First-principles data

r2SCAN+rVV10 run on h-TiAl2, Ru_Al defect (site 1 of 3), 1/24 substitution finished: substitution energy = -0.2 eV
MS2 run on Mg2Pb3S3Se2 (11-20) in R3m, rhombohedral, 8.1 Å slab (remark: doubtful: it includes the strain energy of another functional's geometry) finished: surface energy = 0.4 J/m2
DFT (LDA) run on RuIr (110) in I4_1/amd, tetragonal, 8.1 Å slab finished: density of states within about 0.2 eV of the Fermi level = 1.253 states/eV per atom
DFT-HSE06 run on Hg2Zn5Se2Te5 in P1, triclinic, neutral V_Zn defect (site 5 of 5), 28-atom supercell, referenced to the pure elements (remark: doubtful: it includes the strain energy of another functional's geometry) finished: defect formation energy = 3.2 eV